DFT results

Formula; Symmetry; Method; Inversion energy by G0W0 (negative if inverted) [eV]; Margin of the class by G0W0 [eV]
Si; #206; G₀W₀@HSE06 with spin-orbit coupling; -0.16; 0.04
Hg₂GeSiAs₄; #82; G₀W₀@HSE06 with spin-orbit coupling; -0.01; 0.01
zincblende GaBi; #216; G₀W₀@HSE06 with spin-orbit coupling; -1.85; 1.85
Ga₂AlTe₃; #12; G₀W₀@HSE06 with spin-orbit coupling; 1.96; 1.96
MgBe2P2; P-3m1; G₀W₀@HSE06 with spin-orbit coupling; 4.06; 4.06